Simulation summary

PBEsol + non-self-consistent spin-orbit coupling on rescaled r2SCAN geometries predicts that an unsupported 1.78-nm-thick nanosheet with (111) faces, made of Ir [Fm-3m, no. 225] (8 atomic layers, with 7.8 N atoms/nm² adsorbed in an ordered layer on the top face) has an electronic density of states D(EF) per atom of the conducting material of 0.974 states/(eV atom). LDA on PBEsol geometries gives Al randomly substituted for Ni in Al3Ni2 [P-3m1, no. 164] (6.0 per 100 lattice sites, or 15% of the Ni sites) a N(EF) of 0.23 states/(eV atom). LDA on PBEsol geometries predicts that randomly located yttrium vacancy defects (V_Y) in SiY [Cmcm, no. 63] (6.2 per 100 lattice sites, or 12% of the Y sites) has a N(EF) of 0.56 states/(eV atom). DFT-r2SCAN gives a free-standing 0.45 nm thick (112) film of TaAs [I41md] (4 atomic layers, unlike faces with the top one Ta-terminated) a smearing-broadened DOS(EF) for an in-gap Fermi level of 0.0166 states/(eV atom). LDA on PBEsol geometries gives randomly placed V vacancies in VSi2 [P6222] (5.8 per 100 lattice sites, or 17% of the V sites) a N(EF) of 0.41 states/(eV atom). DFT-PBEsol predicts that Ca randomly substituted for Si in CaSi2 [R-3m, no. 166] (6.1 per 100 lattice sites, or 9% of the Si sites) (remark: the lattice partly rebuilt itself on relaxing; a cell changed shape, which a film might not allow) has a N(EF) of 0.28 states/(eV atom). DFT-r2SCAN gives an unsupported 0.83-nm-thick nanosheet with (100) faces, made of IrSi [Pnma, no. 62] (9 atomic layers, both faces Si-terminated and cut 1.00 Å above the next Ir layer) a N(EF) of 0.507 states/(eV atom). DFT-r2SCAN gives a free-standing wire, 0.87 nm across and running along [110], of CoSi2 [Fm-3m, no. 225] (18 atoms per repeat, as Co6Si12) a N(EF) of 0.357 states/(eV atom).